DFT results

| Compound | Space group | Case | Functional | Remark | Result |
|---|---|---|---|---|---|
| Ag<sub>2</sub>MnI<sub>4</sub> | P-42m | point defect Ga<sub>Mn</sub>, site fraction 1/4 | rVV10 | - | total spin magnetic moment of the cell 14 Bohr magnetons; largest local magnetic moment (spin contribution) 4.335 Bohr magnetons |
| Ti<sub>3</sub>WSi<sub>4</sub> | Pmmm | - | LDA | - | N(E) within ~0.4 eV of E<sub>F</sub> 0.610 states/eV per atom |
| ordered Mg<sub>0.5</sub>Zn<sub>0.5</sub>Se | Cm | point defect Al<sub>Zn</sub> (site 1 of 2), biaxially strained by +0.8% in the (10-10) plane ({211} in cubic notation), substituted fraction 1/8 | PBEsol | - | unit cell dimension a 7.072 Å; b-axis length 4.112 Å; lattice parameter c 13.74 Å; mean dopant-site bond length (CN = 4) 2.462 Å; per-atom volume change ΔV/V<sub>0</sub> 0.819 % |
| TiSi2C3 | P3m1 | (11-20) surface, 9.4 Å film | LDA | doubtful: it includes the strain energy of another functional's geometry | γ<sub>surf</sub> 2.48 J m-2 |
| Hf7ZrSi8 | Cm | - | MS-PBEl | - | N(E) within ~0.4 eV of E<sub>F</sub> 0.268 states/eV per atom |
| V<sub>3</sub>Mo<sub>2</sub>(11-20) surface | R-3m | 4.2 Å slab | HISS | doubtful: it includes the strain energy of another functional's geometry | γ<sub>surf</sub> 3.11 J m-2 |
| ScFeGa<sub>3</sub> | Pm-3m | point defect Zn<sub>Ga</sub> (10-fold site), site fraction 1/18 | r²SCAN+rVV10 | - | substitution energy E<sub>sub</sub> 0.33 eV |
| Cl2FrI | No. 166 | - | HSE06 | - | theoretical band gap 3.48 eV |
| Bi3InSSeTe4 | Cm, No. 8 | - | HSE06+D3(BJ) | - | theoretical band gap 0.97 eV |
| Sc<sub>3</sub>Ir<sub>2</sub>Ni | P4/mmm | - | PBEsol | - | bulk modulus 157 GPa |
| Rh4PdPt3O8 | R-3m | - | r2SCAN | - | N(E) within ~0.4 eV of E<sub>F</sub> 0.154 states/eV per atom; E<sub>mix</sub> (ref. RhPdO<sub>2</sub> and RhPtO<sub>2</sub>, both R-3m) 0.139 meV/atom |
| Na<sub>2</sub>NiSnO<sub>4</sub> | P2/m | neutral point defect Na<sub>Ni</sub>, calculated in a cell of 32 atoms | HSE06 | - | theoretical largest spacing between adjacent energy levels near the Fermi level 2.425 eV; theoretical occupied-unoccupied gap 0.396 eV; total spin magnetic moment of the cell 5 Bohr magnetons; largest local magnetic moment (spin contribution) 1.574 Bohr magnetons |
| Co<sub>3</sub>PtCu<sub>3</sub>(11-20) surface | R3m | 5.1 Å slab | r2SCAN | - | workfunction 4.54 eV |
| Cs<sub>2</sub>TiBr<sub>5</sub>I | I4mm | - | PBEsol | - | m<sub>h</sub>* (harmonic average over directions) 0.796 mₑ; Hill-averaged shear modulus G<sub>H</sub> 5.99 GPa; VRH-averaged elastic modulus E 15.22 GPa; c<sub>11</sub> 20.31 GPa; c<sub>12</sub> 5.07 GPa |
| HfNbMn2 | Fm-3m | (110) surface, 8.7 Å film | PBEsol | - | γ<sub>surf</sub> 2.61 J m-2 |
| ScHfIrRh | F-43m | point defect Ag<sub>Rh</sub>, site fraction 1/8 | r²SCAN+rVV10 | - | N(E) within ~0.4 eV of E<sub>F</sub> 0.569 states/eV per atom |
| Hf<sub>2</sub>Al<sub>2</sub>Si<sub>2</sub>C<sub>5</sub> | R3m | neutral point defect Si<sub>Al</sub> (3-fold site), calculated in a cell of 44 atoms | OFR2 | - | N(E) within ~0.4 eV of E<sub>F</sub> 0.184 states/eV per atom |
| Au<sub>2</sub>Cu<sub>3</sub>InSn<sub>6</sub> | Cm | - | r2SCAN | - | unit cell dimension a 12.98 Å; b-axis length 4.318 Å; lattice parameter c 9.308 Å |
| La<sub>2</sub>Ir<sub>4</sub>GaSi<sub>3</sub> | C222 | point defect Gd<sub>La</sub>, site fraction 1/6 | HISS | - | N(E) within ~0.4 eV of E<sub>F</sub> 0.416 states/eV per atom; spin polarization near E<sub>F</sub> -1.75 %; total spin magnetic moment of the cell 7.575 Bohr magnetons; largest local magnetic moment (spin contribution) 7.143 Bohr magnetons |
| Ta<sub>2</sub>Mo | P4/nmm | - | r2SCAN | - | average volume per atom 17.2 Å^3/atom |
| In5AsSb4 | Imm2 | (010) surface, 11.4 Å film | PBEsol | - | γ<sub>surf</sub> 0.47 J m-2 |
| Nb5V | C2/m | - | PET-MAD-S 1.6 (machine-learned potential) | - | E<sub>f</sub> 0.02 eV/atom |
| TaMo2 | Fd-3m | - | HSE06 | doubtful: it includes the strain energy of another functional's geometry | E<sub>f</sub> 0.03 eV/atom |
| TiAuAl | P63/mmc | (11-20) surface, 8.8 Å film | HSE12s | - | theoretical band gap 0.00 eV |
| ZrNiGa | P-62m | point defect Nb<sub>Zr</sub>, site fraction 1/9 | r2SCAN | - | substitution energy E<sub>sub</sub> 0.96 eV |
| Mg<sub>2</sub>RuH<sub>6</sub>(111) surface | Fm-3m | 7.6 Å slab | r2SCAN | - | electron affinity χ 1.97 eV |
| Fe<sub>3</sub>CoNi<sub>8</sub> | Cmmm | neutral point defect V<sub>Fe</sub> (next to 1 Co and 11 Ni), vs. pure elements, 24 atoms/cell | r2SCAN | - | defect formation energy 2.22 eV |
| MgSbSe<sub>2</sub>I(010) surface | C2/m | 4.0 Å slab | EV93 | - | E<sub>vac</sub> − E<sub>VBM</sub> 5.70 eV |
| Mg<sub>3</sub>Ga<sub>13</sub> | Amm2 | neutral point defect V<sub>Ga</sub> (site 1 of 7), calculated in a cell of 32 atoms | PBEsol | - | N(E) within ~0.4 eV of E<sub>F</sub> 0.400 states/eV per atom |
| Cs4ZnAs2 | R-3m | - | PET-OMat-S (machine-learned potential) | - | E<sub>f</sub> -0.45 eV/atom |
| Hf6C5 | R-3m | neutral Hf vacancy (site 1 of 3), 33-atom cell, C-rich | r2SCAN | - | defect formation energy 1.20 eV |
| ordered InP<sub>0.5</sub>Sb<sub>0.5</sub> | P3m1 | neutral point defect In<sub>P</sub> (site 2 of 3), calculated in a cell of 36 atoms | PBEsol | doubtful: the moment doesn't fit the electron count, so bands are partly filled on this k-mesh | theoretical occupied-unoccupied gap 0.000 eV |